Computed values

Q: What does ωB97M-V/SMD//B3LYP-D4 with no outer waters give for aqueous [CoI(H2O)5]⁺ (octahedral, quartet)?
A: The Wiberg bond order from Co to I is 0.29, the lowest Wiberg bond order from Co to water is 0.13 and the highest Wiberg bond order from Co to water is 0.16.